Within DFT-PBEsol, Mg5Zn3 [No. 65] is found to have a cell volume per atom of 18.5 Å³ per atom.